Computed values

According to vdW-DF2, ZnMe2 adsorbed on bare Ir(111) (coverage 0.98 per nm², reacted: split into ZnCH3 (on Ir) and CH3 (on Ir), 1 Zn-C bond opened) has a shortest bond length between an C atom of the adsorbate and an Ir atom of the surface of 2.17 angstrom.